1. ZnGa2GeN4 (I-42m), Ge vacancy: HSE (remark: further charges may be stable) transition level above valence band (+4/+3) 0.38 eV, transition level below conduction band (+4/+3) 2.61 eV, transition level above valence band (+3/+2) 0.84 eV, transition level below conduction band (+3/+2) 2.15 eV, transition level above valence band (+2/+1) 1.06 eV, transition level below conduction band (+2/+1) 1.93 eV
2. ordered InAs0.5P0.5 (P-4m2, no. 115), interstitial hydrogen atom (H_i): HSE transition level above valence band (+1/0) 0.88 eV, transition level below conduction band (+1/0) 0.00 eV
3. ZnSe, zinc interstitial (Zn_i): r2SCAN with HSE06 band edges (remark: further charges may be stable) transition level above valence band (+2/0) 1.92 eV, transition level below conduction band (+2/0) 0.50 eV
4. NbS3-I (P-1, no. 2), arsenic on the sulfur site (As_S), crystallographic site 2i, (x, y, z) = (0.04, 0.13, 0.84): HSE transition level above valence band (+1/0) 0.45 eV, transition level below conduction band (+1/0) 0.64 eV, transition level above valence band (0/-1) 0.94 eV, transition level below conduction band (0/-1) 0.15 eV
5. Ba2CaWO6 (I4/m), K on Ba's site: DD-RSH-CAM transition level above valence band (+1/0) 1.69 eV, transition level below conduction band (+1/0) 3.89 eV, transition level above valence band (0/-1) 1.83 eV, transition level below conduction band (0/-1) 3.75 eV
6. Ga4HgP4Se (R3m, no. 160), selenium monovacancy (V_Se): DD-RSH-CAM (remark: further charges may be stable) transition level above valence band (+2/0) 0.15 eV, transition level below conduction band (+2/0) 1.60 eV, transition level above valence band (0/-2) 1.18 eV, transition level below conduction band (0/-2) 0.57 eV
7. Al4BaS7 (Pmn2_1, no. 31), sulfur monovacancy (V_S), site 2a: 0 0.86 0.52: DD-RSH-CAM (remark: further charges may be stable) transition level above valence band (+2/0) 2.17 eV, transition level below conduction band (+2/0) 2.75 eV
8. Ruddlesden-Popper ZrBa2O4 (I4/mmm, no. 139), chlorine on the oxygen site (Cl_O), on the 4e position, fractional coordinates 0, 0, 0.16: HSE (remark: further charges may be stable) transition level above valence band (+1/0) 4.60 eV, transition level below conduction band (+1/0) 0.00 eV